crystal  symmetry  system  functional  remark  base-10 logarithm of the solid solubility of nitrogen at 100 °C in atoms per matrix atom  base-10 logarithm of the solid solubility of nitrogen at 400 °C in atoms per matrix atom  base-10 logarithm of the solid solubility of nitrogen at 800 °C in atoms per matrix atom
pentatitanium trisilicide  P6₃/mcm  N interstitial, at 1 bar N₂, assuming no compound formation  PBEsol on rescaled r2SCAN geometries  not checked against measurements; beyond the dilute limit, so only a formal value  49.7  25.2  13.9